Simulation summary

RhPd<sub>2</sub>CdPb<sub>2</sub> (Cmmm, orthorhombic)
functional: r2SCAN meta-GGA
net moment: 0.00 μB/atom

Cs<sub>2</sub>Te<sub>3</sub> (Cmc2<sub>1</sub>, orthorhombic)
functional: r²SCAN+rVV10
net moment: 0.00 μB/atom

ordered inverse spinel dizinc stannate (P4<sub>1</sub>22, tetragonal)
functional: r2SCAN meta-GGA
net moment: 0.00 μB/atom

NbPdSi (Pnma)
functional: GGA-PBE
net moment: 0.00 μB/atom

KVCl<sub>6</sub> (C2/c, monoclinic)
functional: r²SCAN+rVV10
net moment: 0.00 μB/atom

Cs4Br9Cl3 (R3m)
functional: r²SCAN+rVV10
net moment: 0.00 μB/atom

NaNbO<sub>3</sub> (sodium metaniobate) (R3c, rhombohedral)
functional: r²SCAN+rVV10
net moment: 0.00 μB/atom

6R-lead diiodide
functional: rev-vdW-DF2
net moment: 0.00 μB/atom